Calculated properties

According to r2SCAN+rVV10, a surface O atom (bonded to 2 Ti, and to Hf of the adsorbate; 1.4 Å below the adsorbate-free surface's top heavy atom; one of 2 alike) beside intact adsorbed HfF4 on (001)-oriented anatase TiO2 after surface hydroxylation (4.7 × 10¹⁴ terminal OH groups/cm²) (surface coverage 0.78 nm⁻²) (remark: the real surface's full reconstruction is left out) has a shortest O-Ti bond distance of 1.86 Å, a maximum bond distance r_max(O–Ti) of 2.06 Å and an O–Hf bond length to the adsorbate of 2.14 Å.